Calculated properties

With DFT-r2SCAN, we obtain for an O2_i molecule in a-In-Ga-Zn-O at an In:Ga:Zn atomic ratio of 3:1:2 (vs. gas-phase O2, Fermi level set to the CB edge, site by a void, relaxed structure for q = 0: triplet O2, zero metal coordination on each O) (remark: a learned potential made the glass; not checked against measurements, and a related check on crystals missed; without dispersion; one site in one model) an E_f (q = 0) of -0.13 eV and an E_f (q = -1) of -0.04 eV. With DFT-r2SCAN, we obtain for an In atom (bonded to 6 O at 2.07 to 2.43 Å) in amorphous ternary oxide containing indium and gallium in a mole ratio of 3 to 1 (melt-quench model no. 2, without defects) (remark: such values missed their lab check, which had only other elements; a learned potential made the glass; the sign means little, as η is near 1) a C_Q(¹¹⁵In) of -179 MHz and a quadrupolar asymmetry of 0.95. With harmonic transition-state theory on r2SCAN+rVV10//rev-vdW-DF2, we obtain for the dissociation step *CCC → *C2 + *C on the Al-terminated (110) facet of Al3Ta (remark: the same calculation in rev-vdW-DF2 missed its lab check on barriers; the surface itself rearranges) a log10 of the rate constant of the forward reaction in s⁻¹ at 200 °C of -20.9, a log10 of the rate constant of the forward reaction in s⁻¹ at 300 °C of -14.9, a log10 of the rate constant of the forward reaction in s⁻¹ at 400 °C of -10.7 and a lg(k_rev/s⁻¹) at 300 °C, site-normalised, unit coverages of 5.3. Calculations on molybdenum deposition via MoBr4(g) + 2 H2(g) → Mo(s) + 4 HBr(g) with rev-vdW-DF2 (remark: this method missed its lab check, putting depositions too far uphill) yield an E_elec(products) − E_elec(reactants) of 0.82 eV, a thermodynamic driving force as ΔG of reaction at 200 °C, each gas at 1 bar of 0.17 eV, a thermodynamic driving force as ΔG of reaction at 300 °C, each gas at 1 bar of 0.04 eV and a thermodynamic driving force as ΔG of reaction at 400 °C, each gas at 1 bar of -0.08 eV. With r2SCAN-D4/SMD//B3LYP-D4, we obtain for the V-O bond-breaking step in wet etching of V2O5 (modeled by the VO(OH)2-OVO(OH)2 cluster) by liquid water (neat H₂O, hydrolytic route, 3 added explicit H₂O) (remark: this method missed its lab check; the change with temperature is unreliable; the metal has fewer neighbors than in many solids, so may react far more easily than its film; the metal may hold too few waters; ωB97M-V's barriers on metals are below measured ones; forms with a further bridge, which can be much lower, were left out) a log10 of the per-bond transition state theory rate in s⁻¹ at 80 °C in pure H2O of 2.2 and a log10 of the per-bond transition state theory rate in s⁻¹ at 160 °C in pure H2O of 2.2. Calculations on the point defect C_P in ordered InAs0.25P0.75 in P-43m, cubic (atomically ordered alloy) with r2SCAN+rVV10 with HSE06 band edges (remark: this method missed its lab check) yield a highest stable charge q of 0.00 e and a minimum stable charge q_min of -1 e. Calculations on an O atom (neighbours Zn at 1.88 Å (which has 4 O), Zn at 1.96 Å (4 O), Zn at 2.00 Å (3 O), Zn at 2.02 Å (4 O); 3.57 Å from the defect) at an O vacancy holding one H (charge -1; as H on metal; the missing O was bonded to 1 In, 1 Ga and 2 Zn; nearest metals Zn at 1.7 Å, Zn at 1.8 Å, Ga at 1.8 Å, In at 2.6 Å and Zn at 3.3 Å) in InGaZnO4 quenched into the amorphous state at 270 K ps⁻¹ with DFT-r2SCAN (remark: not checked against measurements; a learned potential made the glass; it may ionize in a larger cell; metals trap two of the electrons, and in HSE06 such forms are almost never as stable as charge +1; without the cell's charged background, about 0.2 eV higher per unit of positive charge; with the core hole its sign may differ) yield a ΔEB(O 1s, initial state) with respect to the pristine-film O average of -0.13 eV and a defect-induced initial-state shift in the O 1s binding energy of the same atom of -0.58 eV. Calculations on a nearest-neighbor Va_N–Va_Si pair in beta-Si3N4 in P6_3/m, hexagonal (lowest-energy structure taken separately for each charge) with DFT-HSE06 (remark: not checked against measurements) yield a ΔV_rel (q = -1, EF = EV) of -7.7 Å3, a relaxation volume (charge state -1, electron reservoir at the CBM) of -10.0 Å3, a change in formation energy per unit tensile biaxial strain in the (001) plane for charge state -1 with the Fermi level at the valence band maximum of 274 meV/%, a strain derivative of the defect formation energy for uniaxial stress along [100] (tensile strain positive), charge state -1, EF at the VBM, minimum over defect orientations of 1 meV/% and a max. dE_f/dε over orientations (uniaxial stress ∥ [100], tensile ε > 0, q = -1, EF = E_VBM) of 181 meV/%.